Simulation summary

Calculations on F3 Hg1 Tl1 (R3c, No. 161) with r²SCAN yield a high-frequency dielectric constant ε_∞ (r2SCAN) of 3.49. With r²SCAN, we obtain for barium zinc tungstate (Ba2ZnWO6) (Fm-3m, No. 225) a high-frequency dielectric constant ε_∞ (r2SCAN) of 4.54. With r²SCAN, we obtain for K2 P2 Ti1 (I-42d, No. 122) a high-frequency dielectric constant ε_∞ (r2SCAN) of 9.88. With r²SCAN, we obtain for K1 Na1 O1 (P4/nmm, No. 129) a high-frequency dielectric constant ε_∞ (r2SCAN) of 2.91.